First-principles data

* a regular Si-Si bond near the interface of Si4O5N2 on Si(001), 1.0 Å into the Si from interface 1, total charge 0, reaction: Si-Si + H2S → Si-SH + H-Si: RPBE (remark: one path at one site in one model; not checked against measurements) energy of the initial state relative to the neutral site alone and H2S in the gas 0.60 eV, energy of the transition state relative to the neutral site alone and H2S in the gas 2.50 eV, energy of the final state relative to the neutral site alone and H2S in the gas 1.55 eV